Calculated properties

TaNbP2 (Pmm2) by rev-vdW-DF2 -> DOS near EF (about ±0.2 eV) 0.196 states/eV per atom
NbWMoSi6 (Imm2) by DFT-r2SCAN -> DOS near EF (about ±0.2 eV) 0.235 states/eV per atom
CoRu (Cmmm, no. 65) by DFT-PBE -> DOS near EF (about ±0.2 eV) 1.542 states/eV per atom, average Fermi velocity 3.383 10⁵ m/s, spin polarization P close to the Fermi level -17.09 %, maximum local spin moment 1.754 μB
CoNiSnSi (P4mm), -0.5% biaxial strain in the (001) plane by DFT-PBE (remark: doubtful) -> DOS near EF (about ±0.2 eV) 0.641 states/eV per atom
ZnPtLi2 (P4/mmm, no. 123) by RPBE -> DOS near EF (about ±0.2 eV) 0.354 states/eV per atom
HfNbTa4C4 (C2/m, no. 12) by WC -> DOS near EF (about ±0.2 eV) 0.308 states/eV per atom
Ru2ThGe2 (I4/mmm, no. 139), uniaxially strained by +1.6% along [110] by DFT-r2SCAN -> DOS near EF (about ±0.2 eV) 0.431 states/eV per atom, E_strain 3.567 meV atom⁻¹, uniaxial tensile stress (negative in compression) 3.939 GPa
AlIn3Sb4 (Pmmm, no. 47) by DFT-PBE -> DOS near EF (about ±0.2 eV) 0.478 states/eV per atom